Simulation summary

Within r²SCAN+rVV10, PbSb<sub>2</sub>Te<sub>4</sub> (#166) is found to have a K<sub>0</sub> of 33 GPa. Nb2Co2GaSb (R3m) was studied in r2SCAN, where its average volume per atom equals 16.3 Å^3/atom.